Formula & Symmetry & Case & Functional & Magnetization M [Bohr magnetons per atom] & measured \\
\hline
FePtCu3 & Cm & - & DFT (r2SCAN) & 0.6 & - \\
ZrTiAg & - & film, in (101) orientation,, roughly 10 Å in thickness, outermost Ag sites occupied by Li & optB88-vdW & 0.1 & - \\
ScMnRuSi$_{2}$(100) & #119 & 7.7 Å thick & r2SCAN+rVV10 & 0.6 & - \\
K$_{2}$MnI$_{5}$(100) & #107 & 8.3 Å thick & vdW-DF & 0.5 & - \\
CrFe4Rh & F-43m & - & hybrid DFT (HSE06) & 2.7 & - \\
UCu$_{2}$P$_{2}$ & #164 & - & rev-vdW-DF2+SOC & 0.4 & - \\
K2IrO4 & C2/m & (001) surface, 11.6 Å film & DFT (r2SCAN) & 0.1 & - \\
VO$_{2}$ & #63 & - & optB88-vdW & 0.3 & - \\
Rb$_{2}$RhCo$_{2}$S$_{4}$(110) & #69 & 7.4 Å thick & HISS & 0.5 & - \\
TaMn$_{5}$ & #65 & - & DFT-PBEsol & 0.6 & - \\
Nb$_{2}$Co$_{3}$Cu(010) & #40 & 8.2 Å thick & hybrid DFT (HSE06) & 1.0 & - \\
RuCoNi & #12 & - & DFT (LDA) & 0.5 & - \\
MnFeNiGa(110) & #216 & 4.0 Å thick & DFT (r2SCAN) & 1.8 & - \\
Fe3AlSi2 & P6/mmm & - & DFT (LDA) & 0.6 & - \\
UPtSn(10-10) & #189 & 12.6 Å thick & DFT-PBEsol & 0.9 & - \\
Pt$_{6}$Ni$_{5}$Zn(001) & #71 & 17.2 Å thick & DFT-PBEsol & 0.4 & - \\
MnCoPtGa & F-43m & (110) surface, 8.4 Å film & MS1 & 1.3 & - \\
Mn$_{2}$ReCdGe$_{2}$ & #66 & - & optB86b-vdW & 1.0 & - \\
1T-Li$_{2}$NiO$_{2}$(0001) & - & 4.9 Å thick & WC & 0.4 & - \\
B2 NiMn & #221 & - & BLYP & 2.2 & - \\
Y$_{2}$FeC$_{2}$(001) & #12 & 5.6 Å thick & HSE12s & 0.4 & - \\
CoNi$_{3}$Cu$_{2}$ & #156 & - & BEEF-vdW & 0.5 & - \\
Cs$_{2}$MoOCl$_{5}$(100) & #107 & 7.2 Å thick & HSE12s & 0.1 & - \\
NbMnFeAl & F-43m & (110) surface, 8.3 Å film & TASK & 1.1 & - \\
EuAgSeF & P4/nmm & - & DFT (r2SCAN) & 1.7 & - \\
L12 CoNi$_{3}$ & #221 & - & DFT (LDA) & 0.9 & Co0.25Ni0.75 (alloy, Fm-3m): saturation moment per atom 0.89 μB \\
MgY$_{2}$MnB & #123 & - & SCAN+rVV10 & 0.4 & - \\
Co$_{8}$Al(101) & #139 & 9.4 Å thick & r2SCAN+rVV10 & 1.6 & - \\
TiAu2Al & P4/mmm & - & r2SCAN+rVV10 & 0.3 & - \\
Mn$_{4}$AlC$_{2}$As(11-20) & #187 & 7.3 Å thick & HISS & 1.5 & - \\
MnAu3 & I4/mmm & (100) surface, 8.0 Å film & DFT (r2SCAN) & 1.2 & - \\
Co$_{3}$Ni$_{5}$ & #10 & - & DFT-PBEsol & 1.0 & - \\